Simulation summary

gas-phase reaction Si(NH2)3(NMe2) → Si(NH2)2(NMe2) + NH2; a collision-limit estimate on CCSD(T)//PBE0-D3(BJ) (remark: not checked against measurements); log10 of the upper-bound first-order rate constant (s⁻¹) in the high-pressure limit at 200 °C -32.2; log10 of the upper-bound first-order rate constant (s⁻¹) in the high-pressure limit at 300 °C -23.2; log10 of the upper-bound first-order rate constant (s⁻¹) in the high-pressure limit at 400 °C -16.9
gas-phase reaction Sn(CF3)Cl3 → SnCl3 + CF3; a collision-limit estimate on CCSD(T)//PBE0-D3(BJ) (remark: not checked against measurements); log10 of the upper-bound first-order rate constant (s⁻¹) in the high-pressure limit at 200 °C -7.2; log10 of the upper-bound first-order rate constant (s⁻¹) in the high-pressure limit at 300 °C -2.6; log10 of the upper-bound first-order rate constant (s⁻¹) in the high-pressure limit at 400 °C 0.7